{"compound": "WMn2P12", "space_group": "C2/c", "method": "r²SCAN", "ratio of bulk to shear moduli (K/G)": 1.15, "longitudinal elastic wave velocity (vl) [km s⁻¹]": 8.09, "transverse speed of sound [km s⁻¹]": 5.13, "average sound velocity [km s⁻¹]": 5.64, "θD [K]": 690, "glass limit of κ_lat [W/m·K]": 1.7}
{"compound": "MnCoSb", "space_group": "Fm-3m", "method": "r²SCAN", "remark": "metallic, and in good metals electrons carry most of the heat", "ratio of bulk to shear moduli (K/G)": 1.46, "longitudinal elastic wave velocity (vl) [km s⁻¹]": 4.95, "transverse speed of sound [km s⁻¹]": 2.96, "average sound velocity [km s⁻¹]": 3.28, "θD [K]": 382, "glass limit of κ_lat [W/m·K]": 0.93}
{"compound": "PdGeSb", "space_group": "P21/c, #14", "method": "r²SCAN", "remark": "metallic, and in good metals electrons carry most of the heat", "ratio of bulk to shear moduli (K/G)": 2.16, "longitudinal elastic wave velocity (vl) [km s⁻¹]": 4.49, "transverse speed of sound [km s⁻¹]": 2.40, "average sound velocity [km s⁻¹]": 2.68, "θD [K]": 292, "glass limit of κ_lat [W/m·K]": 0.69}
{"compound": "CaLa2Sn", "space_group": "P4/mmm, #123", "method": "r²SCAN", "remark": "metallic, and in good metals electrons carry most of the heat", "ratio of bulk to shear moduli (K/G)": 1.69, "longitudinal elastic wave velocity (vl) [km s⁻¹]": 3.51, "transverse speed of sound [km s⁻¹]": 2.02, "average sound velocity [km s⁻¹]": 2.24, "θD [K]": 210, "glass limit of κ_lat [W/m·K]": 0.42}